Computed values

When Sc8MgAg2 (C2/m, #12) is calculated with DFT-r2SCAN, the Bader volume averaged over Sc sites is 17.9 Å³, the Bader volume averaged over Mg sites is 28.2 Å³ and the Bader volume averaged over Ag sites is 35.4 Å³.
When Rb3Tl3PuBr8 (R-3m, #166) is calculated with r²SCAN+rVV10, the saturation magnetization is 0.12 T.
When Sc3HfPt4 (Pmmm) is calculated with DFT-r2SCAN, the absorption cross section per unit volume of a small sphere in water from 400 to 700 nm is 31 μm²/μm³ and the absorption cross section per unit volume of a small sphere in water from 700 to 1350 nm is 5.7 μm²/μm³.
When C12H4Cl8CrN2 (C2/c, #15) is calculated with r²SCAN+rVV10, the electric field gradient V_zz at Cr is 4.62 ×10²¹ V/m², the EFG asymmetry parameter η at the Cr site is 0.97, the absolute value of eQV_zz/h at the chromium nucleus is 16.8 MHz, the frequency of the uppermost Cr NQR line is 9.61 MHz, the electric field gradient V_zz at N is -2.12 ×10²¹ V/m² and the EFG asymmetry parameter η at the N site is 0.65.
When rutile VO2 is calculated with r²SCAN+U, the electric field gradient V_zz at V is 4.30 ×10²¹ V/m², the EFG asymmetry parameter η at the V site is 0.28, the absolute value of eQV_zz/h at the vanadium nucleus is 5.40 MHz, the frequency of the uppermost V NQR line is 1.15 MHz, the electric field gradient V_zz at O is -2.57 ×10²¹ V/m² and the EFG asymmetry parameter η at the O site is 0.30.
We ran r²SCAN+U on K4ScPu3O12 (I4/m, #87) and found that its net magnetization is 0.05 μB/atom.
We ran DFT-r2SCAN on Mn8Si (Fmm2, #42) and found that its electric field gradient V_zz at Si is -0.61 ×10²¹ V/m² and its EFG asymmetry parameter η at the Si site is 0.88.
When SrBiS2F (P4/nmm) is calculated with r²SCAN+rVV10, the 6s-projected electron count per Bi site in the occupied bands is 1.9, the occupied Bi 6s band center relative to the valence band maximum is -10.19 eV, the 6p-projected electron count per Bi site in the occupied bands is 2.0, the occupied Bi 6p band center relative to the valence band maximum is -3.36 eV, the 3p-projected electron count per S site in the occupied bands is 4.8 and the occupied S 3p band center relative to the valence band maximum is -1.84 eV.
We ran DFT-r2SCAN on CaMgAg (Pnma, #62) and found that its V/N is 24.8 Å^3/atom.
We ran DFT-r2SCAN on YPtGa4 (Cmcm, #63) and found that its total DOS at the Fermi energy calculated with SOC is 0.27 per eV per atom.
When BaSrZnTe3 (Pnma, #62) is calculated with r²SCAN+rVV10, the enthalpy of formation is -1.52 eV atom⁻¹.
We ran r²SCAN+rVV10 on NaInGa2I4 (P2/m, #10) and found that its mean atoms-in-molecules (AIM) charge on Na is 0.87 e, its mean atoms-in-molecules (AIM) charge on In is 0.61 e, its mean atoms-in-molecules (AIM) charge on Ga is 0.56 e and its mean atoms-in-molecules (AIM) charge on I is -0.65 e.
We ran r²SCAN+rVV10 on HfTeS4 (P2/m, #10) and found that its computed direct gap E_g^dir is 1.27 eV and its computed fundamental gap including spin–orbit effects is 1.16 eV.
We ran DFT-r2SCAN on Ti2NiZn3 (P6/mmm) and found that its absorption cross section per unit volume of a small sphere in water from 400 to 700 nm is 16 μm²/μm³ and its absorption cross section per unit volume of a small sphere in water from 700 to 1350 nm is 4.4 μm²/μm³.
When ZrNiIr2 (P4/mmm, #123) is calculated with DFT-r2SCAN, the Zr 4d PDOS at E_F (states/eV/Zr atom) is 0.18, the Ni 3d PDOS at E_F (states/eV/Ni atom) is 0.76 and the Ir 5d PDOS at E_F (states/eV/Ir atom) is 0.81.
When In(OH)3 (R-3, #148) is calculated with r²SCAN shifted to the HSE06 gap, the threshold energy for direct absorption of 1 per micrometer is 5.28 eV, the computed absorption onset relative to the band gap is 0.65 eV, the threshold energy for direct absorption of 10 per micrometer is 5.80 eV, the α_direct at λ = 589 nm is 0.00 per μm and the ideal solar cell efficiency for a 0.5 μm thick absorber with direct absorption only is 0.0 %.
When Nb14RuPt (Cmmm, #65) is calculated with DFT-r2SCAN, the electric field gradient V_zz at Ru is 13.0 ×10²¹ V/m², the EFG asymmetry parameter η at the Ru site is 0.33, the absolute value of eQV_zz/h at the ruthenium nucleus is 145 MHz and the frequency of the uppermost Ru NQR line is 42.5 MHz.
Measurements on FeMoO4 (high-pressure modification (triclinically distorted NiWO4 type), P-1) find a Néel temperature of 45 K (magnetic susceptibility and Mössbauer). When FeMoO4 (P2/c, #13) is calculated with r²SCAN+U, the Néel point is 30 K, the mean-field transition temperature T_MF is 45 K, the paramagnetic Curie temperature θ_p is -12 K, the magnon bandwidth is 9.8 meV, the maximum spin-wave velocity is 2.9 km s⁻¹ and the lowest magnon velocity is 0.45 km s⁻¹.
We ran r²SCAN+rVV10 on C12H8Hg2I4N6 (P-1, #2) and found that its enthalpy of formation is 0.06 eV atom⁻¹.
When SrTcBr6 (C2/m, #12) is calculated with DFT-HSE06, the computed energy gap is 2.50 eV.
When Ca2Ni2Si (Fdd2, #43) is calculated with DFT-r2SCAN, the 450 nm reflectance is 45 %, the 550 nm reflectance is 52 %, the 633 nm reflectance is 52 % and the 650 nm reflectance is 52 %.
We ran DFT-r2SCAN on AgBiCdF6 (P-6, #174) and found that its r2SCAN band gap without spin-orbit coupling is 3.62 eV.
When Mn3Ir (P63/mmc, #194) is calculated with DFT-r2SCAN, the unscreened intraband plasma energy is 3.71 eV, the solar energy absorption of an opaque layer is 41 %, the VLT (10 nm film) is 19 % and the mean ε2 over 800–2500 nm (interband only, no Drude term) is 38.
When Na3MoO4(IO3) (P-1, #2) is calculated with DFT-r2SCAN, the absolute value of eQV_zz/h at the iodine nucleus is 932 MHz and the frequency of the uppermost I NQR line is 279 MHz.